Simulation summary

Ta (P42/mnm), interstitial H, another low site, H next to 4 Ta, 1.87 Å from the nearest ideal Ta site by DFT-r2SCAN -> shortest H-Ta distance 1.92 Å